Compound	System	Functional	Remark	Bulk energy of the parent phase with respect to monoclinic P21/c bulk [meV per cation]
Pca2_1 HfO₂ (001) slab in vacuum (6 cation layers)	polar axis: c, substitution: O → 2 F, substitutions per face per cell: 2, cell area: 26 Å², face labels: by as-cut polarization	HSE06 on r²SCAN+rVV10 geometries	not checked against measurements	72.4
Pca2_1 Hf₀.₅Zr₀.₅O₂ (011) slab in vacuum (8 cation layers)	polar c axis, layer-by-layer Hf/Zr ordering, 1 adsorbed NH₃ per face per 37 Å² surface unit cell	PBEsol on r²SCAN+rVV10 geometries	not checked against measurements	55.2
Pca2_1 ZrO₂ (010) slab in vacuum (5 cation layers)	bare slab, polar direction along c	HSE06 on r²SCAN+rVV10 geometries	not checked against measurements	62.7